DFT results

spinel cadmium chromium selenide by PBEsol => maximum site-projected spin moment 2.950 μ_B
LiCrPBr in P3m1, (11-20) surface, 7.0 Å film by HSEsol => maximum site-projected spin moment 3.661 μ_B
schafarzikite-type zinc antimonite, substitutional tin on the antimony site (SnSb), 1/8 substitution by MS2 => maximum site-projected spin moment 0.320 μ_B
NaLiNb2O6 in R3, W substituting for Nb (3-fold site), 1 in 8 by PBEsol (remark: doubtful) => maximum site-projected spin moment 0.514 μ_B